Simulation summary

We ran MACE-MPA-0 (machine-learned potential) on TaNbN in Cm, no. 8 (under uniaxial strain of +1.6% in the [100] direction, other dimensions fixed) and found that its energy relative to the unstrained cell is 4.428 meV/atom and its uniaxial stress, positive in tension is 6.388 GPa.